First-principles data

Q: What does HSE06 hybrid DFT give for ReU3O12 (Im-3m) ((110) biaxial strain, ε = +1.5%)?
A: The largest spin moment on one atom is 0.319 μB.

Task: estimate the MVS result for HfSc2Ba3O9 (P-3m1) ((0001) biaxial strain, ε = -1%).
Answer: calculated band gap 0.00 eV